Calculated properties

formula	symmetry	theory	E_f [eV atom⁻¹]
La3LuNa4O4	I4mm	r2SCAN+D3(BJ)	-2.03